DFT results

When the etch step (*Ge)(*GeH)2Ge• + PF5(g) → (*Ge)(*GeH)2GeF + PF4(g) (the dangling bond taking F from PF5) on H-terminated Ge(110) (one H per surface Ge atom) (1.36 nm² supercell) is calculated with r2SCAN+rVV10, the Ge-F distance at the transition state (a bond that the reaction forms) is 2.04 Å and the scissile F–P bond length in the transition structure is 1.90 angstrom.